crystal	system	method	remark	initial-state contribution to the In 1s binding energy shift from the average over In atoms in the defect-free film [eV]	initial-state In 1s core-level binding energy shift relative to the same atom in the defect-free structure [eV]
amorphous In-Ga-O with In:Ga = 1:1	In atom (bonded to 6 O; to 5 O without the defect; 2.91 Å from the defect) at interstitial H (charge -1; as a hydroxyl; nearest metals Ga at 2.3 Å, Ga at 2.6 Å, In at 2.6 Å, Ga at 2.7 Å and In at 2.7 Å)	r²SCAN	not checked against measurements; a learned potential made the glass; metals trap two of the electrons, and in HSE06 such forms are almost never as stable as charge +1; includes a lasting rearrangement of the glass; without the cell's charged background, about 0.2 eV higher per unit of positive charge; with the core hole its sign may differ	-0.27	-0.32
amorphous In-Zn-O with In:Zn = 1:5	In atom (bonded to 5 O; 3.95 Å from the defect) at an O vacancy (charge 0; the missing O was bonded to 1 In and 3 Zn; nearest metals Zn at 1.5 Å, Zn at 2.0 Å, Zn at 2.4 Å, In at 2.5 Å and Zn at 3.1 Å)	r²SCAN	not checked against measurements; a learned potential made the glass; with the core hole its sign may differ	0.55	0.04
amorphous In-Zn-O with In:Zn = 1:1	In atom (bonded to 6 O; 2.90 Å from the defect) at interstitial H (charge -1; as a hydroxyl; nearest metals In at 2.5 Å, In at 2.5 Å, In at 2.7 Å, Zn at 2.8 Å and In at 2.9 Å)	r²SCAN	not checked against measurements; a learned potential made the glass; it may ionize in a larger cell; metals trap two of the electrons, and in HSE06 such forms are almost never as stable as charge +1; without the cell's charged background, about 0.2 eV higher per unit of positive charge; with the core hole its sign may differ	-0.19	0.10
a-In–Ga–Zn–O with cation ratio In:Ga:Zn = 3:2:1	In atom (bonded to 6 O; 2.85 Å from the defect) at an O vacancy (charge +2; the missing O was bonded to 1 In and 2 Ga; nearest metals In at 2.3 Å, Ga at 2.3 Å, Ga at 2.4 Å, In at 2.9 Å and In at 3.4 Å)	r²SCAN	not checked against measurements; a learned potential made the glass; includes a lasting rearrangement of the glass; without the cell's charged background, about 0.2 eV higher per unit of positive charge; with the core hole its sign may differ	0.10	-0.22
amorphous In-Ga-O with In:Ga = 1:2	In atom (bonded to 6 O; 3.92 Å from the defect) at an O vacancy holding two H (charge 0; as two H on metals; the missing O was bonded to 2 Ga; nearest metals Ga at 1.7 Å, Ga at 1.9 Å, Ga at 2.6 Å, In at 3.4 Å and In at 3.5 Å)	r²SCAN	not checked against measurements; a learned potential made the glass; includes a lasting rearrangement of the glass; with the core hole its sign may differ	0.24	0.02
amorphous In-Zn-O with In:Zn = 2:1	In atom (bonded to 5 O; 2.71 Å from the defect) at interstitial H (charge -1; as a hydroxyl; nearest metals Zn at 2.5 Å, Zn at 2.6 Å, In at 2.7 Å, In at 2.8 Å and In at 2.9 Å)	r²SCAN	not checked against measurements; a learned potential made the glass; metals trap two of the electrons, and in HSE06 such forms are almost never as stable as charge +1; includes a lasting rearrangement of the glass; without the cell's charged background, about 0.2 eV higher per unit of positive charge; with the core hole its sign may differ	0.12	0.05
amorphous In-Ga-Zn oxide (In:Ga:Zn = 2:1:2)	In atom (bonded to 5 O; 2.71 Å from the defect) at interstitial H (charge +1; as a hydroxyl; nearest metals In at 2.6 Å, In at 2.7 Å, Ga at 2.7 Å, In at 2.8 Å and In at 3.0 Å)	r²SCAN	not checked against measurements; a learned potential made the glass; without the cell's charged background, about 0.2 eV higher per unit of positive charge; with the core hole its sign may differ	0.34	-0.09
a-In–Ga–Zn–O with cation ratio In:Ga:Zn = 4:1:1	In atom (bonded to 5 O; 3.21 Å from the defect) at interstitial H (charge -1; as H on metal; nearest metals Zn at 1.6 Å, In at 2.4 Å, Ga at 2.9 Å, In at 3.0 Å and In at 3.0 Å)	r²SCAN	not checked against measurements; a learned potential made the glass; usually not the lowest form at this charge; without the cell's charged background, about 0.2 eV higher per unit of positive charge; with the core hole its sign may differ	-0.11	-0.01
a-In–Ga–Zn–O with cation ratio In:Ga:Zn = 10:1:1	In atom (bonded to 5 O; 3.78 Å from the defect) at an O vacancy (charge 0; the missing O was bonded to 4 In; nearest metals In at 1.5 Å, In at 1.9 Å, In at 2.4 Å, In at 2.6 Å and In at 3.7 Å)	r²SCAN	not checked against measurements; a learned potential made the glass; includes a lasting rearrangement of the glass; with the core hole its sign may differ	-0.36	-0.03
amorphous In-Ga-Zn oxide (In:Ga:Zn = 1:4:1)	In atom (bonded to 6 O; 3.27 Å from the defect) at an O vacancy holding two H (charge +2; as one H on metal and a hydroxyl; the missing O was bonded to 1 In, 1 Ga and 2 Zn; nearest metals Zn at 1.9 Å, Zn at 2.0 Å, Ga at 2.2 Å, In at 2.4 Å and Ga at 3.5 Å)	r²SCAN	not checked against measurements; a learned potential made the glass; the structure isn't a minimum in HSE06; without the cell's charged background, about 0.2 eV higher per unit of positive charge; with the core hole its sign may differ	0.38	0.08
a-In–Ga–Zn–O with cation ratio In:Ga:Zn = 3:1:1	In atom (bonded to 5 O and 1 H; to 5 O without the defect; 1.87 Å from the defect) at interstitial H (charge -1; as H on metal; nearest metals Zn at 1.6 Å, In at 1.9 Å, In at 2.3 Å, Zn at 3.0 Å and Zn at 3.5 Å)	r²SCAN	not checked against measurements; a learned potential made the glass; usually not the lowest form at this charge; without the cell's charged background, about 0.2 eV higher per unit of positive charge; with the core hole its sign may differ	-0.18	-0.08
amorphous In-Zn oxide (In:Zn = 1:3)	In atom (bonded to 5 O; 3.27 Å from the defect) at an O vacancy (charge +2; the missing O was bonded to 1 In and 3 Zn; nearest metals Zn at 2.1 Å, Zn at 2.1 Å, In at 2.5 Å, Zn at 2.8 Å and In at 3.3 Å)	r²SCAN	not checked against measurements; a learned potential made the glass; without the cell's charged background, about 0.2 eV higher per unit of positive charge; with the core hole its sign may differ	0.08	-0.01
a-In–Ga–Zn–O with cation ratio In:Ga:Zn = 2:3:1	In atom (bonded to 5 O; 2.85 Å from the defect) at an O vacancy holding one H (charge -1; as H on metal; the missing O was bonded to 2 In, 1 Ga and 1 Zn; nearest metals In at 1.7 Å, Zn at 2.2 Å, Ga at 2.3 Å, In at 3.1 Å and Ga at 3.4 Å)	r²SCAN	not checked against measurements; a learned potential made the glass; it may ionize in a larger cell; metals trap two of the electrons, and in HSE06 such forms are almost never as stable as charge +1; without the cell's charged background, about 0.2 eV higher per unit of positive charge; with the core hole its sign may differ	0.13	-0.10
a-In–Ga–Zn–O with cation ratio In:Ga:Zn = 5:1:3	In atom (bonded to 5 O; to 4 O without the defect; 3.64 Å from the defect) at an O vacancy (charge 0; the missing O was bonded to 4 In; nearest metals In at 1.8 Å, In at 1.9 Å, In at 1.9 Å, In at 3.6 Å and In at 3.7 Å)	r²SCAN	not checked against measurements; a learned potential made the glass; with the core hole its sign may differ	-0.22	-0.31
a-In–Ga–Zn–O with cation ratio In:Ga:Zn = 1:1:2	In atom (bonded to 5 O; 3.56 Å from the defect) at interstitial H (charge -1; as a hydroxyl; nearest metals Zn at 2.2 Å, In at 2.4 Å, Zn at 2.4 Å, Zn at 2.7 Å and Zn at 3.0 Å)	r²SCAN	not checked against measurements; a learned potential made the glass; it may ionize in a larger cell; metals trap two of the electrons, and in HSE06 such forms are almost never as stable as charge +1; without the cell's charged background, about 0.2 eV higher per unit of positive charge; with the core hole its sign may differ	0.00	0.05
amorphous In-Zn-O with In:Zn = 5:1	In atom (bonded to 5 O; to 6 O without the defect; 2.52 Å from the defect) at an O vacancy (charge +2; the missing O was bonded to 4 In; nearest metals In at 2.4 Å, In at 2.4 Å, In at 2.5 Å, In at 2.6 Å and Zn at 3.7 Å)	r²SCAN	not checked against measurements; a learned potential made the glass; without the cell's charged background, about 0.2 eV higher per unit of positive charge; with the core hole its sign may differ	0.30	0.39
amorphous In-Ga-O with In:Ga = 2:1	In atom (neighbours O at 2.07, 2.09, 2.16, 2.23, 2.37 and 2.55 Å; nearest metal Ga at 3.20 Å; 3.06 Å from the defect) at interstitial H (charge +1; as a hydroxyl; nearest metals In at 2.5 Å, In at 2.5 Å, In at 2.8 Å, In at 3.0 Å and In at 3.1 Å)	r²SCAN	not checked against measurements; a learned potential made the glass; without the cell's charged background, about 0.2 eV higher per unit of positive charge; with the core hole its sign may differ	0.39	0.42
amorphous InGaZnO4 (cooled at 3 K/ps)	In atom (bonded to 5 O; 3.74 Å from the defect) at an O vacancy holding one H (charge +1; as H on metal; the missing O was bonded to 1 In, 1 Ga and 1 Zn; nearest metals Zn at 1.8 Å, In at 2.0 Å, Ga at 2.5 Å, Ga at 3.3 Å and In at 3.7 Å)	r²SCAN	not checked against measurements; a learned potential made the glass; without the cell's charged background, about 0.2 eV higher per unit of positive charge; with the core hole its sign may differ	-0.47	0.05
amorphous In-Ga-Zn oxide (In:Ga:Zn = 2:1:3)	In atom (bonded to 5 O; 2.28 Å from the defect) at an O vacancy (charge +2; the missing O was bonded to 3 In and 1 Zn; nearest metals In at 2.3 Å, In at 2.3 Å, In at 2.4 Å, Zn at 2.8 Å and Zn at 3.3 Å)	r²SCAN	not checked against measurements; a learned potential made the glass; without the cell's charged background, about 0.2 eV higher per unit of positive charge; with the core hole its sign may differ	0.24	0.35
amorphous form of In2O3	In atom (bonded to 5 O; to 4 O without the defect; 2.87 Å from the defect) at interstitial H (charge -1; as a hydroxyl; nearest metals In at 2.5 Å, In at 2.7 Å, In at 2.8 Å, In at 2.9 Å and In at 2.9 Å)	r²SCAN	not checked against measurements; a learned potential made the glass; it may ionize in a larger cell; metals trap two of the electrons, and in HSE06 such forms are almost never as stable as charge +1; includes a lasting rearrangement of the glass; without the cell's charged background, about 0.2 eV higher per unit of positive charge; with the core hole its sign may differ	0.45	-0.15
amorphous In-Ga oxide (In:Ga = 3:1)	In atom (bonded to 5 O; 3.96 Å from the defect) at an O vacancy (charge +2; the missing O was bonded to 3 In and 1 Ga; nearest metals In at 1.9 Å, In at 2.2 Å, Ga at 2.4 Å, In at 2.6 Å and In at 3.3 Å)	r²SCAN	not checked against measurements; a learned potential made the glass; without the cell's charged background, about 0.2 eV higher per unit of positive charge; with the core hole its sign may differ	0.34	0.12
amorphous In-Ga-Zn oxide (In:Ga:Zn = 1:3:2)	In atom (with a share of the trapped electrons; neighbours O at 2.09, 2.13 and 2.19 Å; nearest metal Zn at 2.59 Å; 1.83 Å from the defect) at an O vacancy (charge 0; the missing O was bonded to 2 In, 1 Ga and 1 Zn; nearest metals In at 1.8 Å, Zn at 1.9 Å, In at 2.3 Å, Zn at 3.2 Å and Ga at 3.2 Å)	r²SCAN	not checked against measurements; a learned potential made the glass; includes a lasting rearrangement of the glass; with the core hole its sign may differ	-0.04	0.27
a-In–Ga–Zn–O with cation ratio In:Ga:Zn = 4:2:3	In atom (with a share of the trapped electrons; neighbours O at 2.09, 2.16 and 2.17 Å; nearest metal In at 2.82 Å; 1.73 Å from the defect) at an O vacancy holding one H (charge -1; as H on metal; the missing O was bonded to 2 In and 2 Zn; nearest metals In at 1.7 Å, In at 2.1 Å, Zn at 2.3 Å, Zn at 2.3 Å and In at 3.2 Å)	r²SCAN	not checked against measurements; a learned potential made the glass; metals trap two of the electrons, and in HSE06 such forms are almost never as stable as charge +1; without the cell's charged background, about 0.2 eV higher per unit of positive charge; with the core hole its sign may differ	0.27	-0.04
a-In–Ga–Zn–O with cation ratio In:Ga:Zn = 5:1:6	In atom (bonded to 5 O; 3.86 Å from the defect) at an O vacancy (charge +2; the missing O was bonded to 3 In and 1 Ga; nearest metals In at 2.4 Å, In at 2.5 Å, Ga at 2.6 Å, In at 2.8 Å and Zn at 3.4 Å)	r²SCAN	not checked against measurements; a learned potential made the glass; without the cell's charged background, about 0.2 eV higher per unit of positive charge; with the core hole its sign may differ	0.31	0.20